Calculated properties

## ScTaRu$_2$ in No. 225
PBEsol results
K$_0$: 224 GPa

## Sc$_2$ZnSi$_2$ in No. 12
r²SCAN results
K$_0$: 103 GPa

## PbGe4O9 in C2
r²SCAN results
K$_0$: 119 GPa

## Li$_2$Au$_6$Ga in No. 136
r²SCAN results
K$_0$: 113 GPa